Simulation summary

With MACE-MPA-0 (machine-learned potential), we obtain for orthorhombic ordered Ta<sub>2.5</sub>Nb<sub>2.5</sub>Mn (Pmmm) a V/N of 17.0 Å³/atom. With r2SCAN meta-GGA, we obtain for NbWMo6 (P4/mmm) a reflectance R at λ = 589 nm of 57.87 %, a refractive index n (λ = 589 nm) of 3.832 and a refractive index n (λ = 193 nm) of 0.939. With rev-vdW-DF2, we obtain for HfTiSnS6 (hafnium titanium tin sulfide) (R-3, rhombohedral) (R-3 atomic arrangement with 100% mixed pairs) a total energy with respect to the R3-ordered phase of 0.130 meV atom⁻¹. With r2SCAN meta-GGA, we obtain for orthorhombic V<sub>2</sub>CrRh<sub>5</sub> (Imm2) (remark: doubtful) a near-Fermi-level density of states (DOS, window half-width ≈ 0.4 eV) of 0.852 states/eV per atom, a near-E<sub>F</sub> spin polarization of 10.14 %, a largest local magnetic moment (spin contribution) of 2.708 μB and an energy relative to the Amm2 ordering with 100% unlike pairs of 33.34 meV atom⁻¹.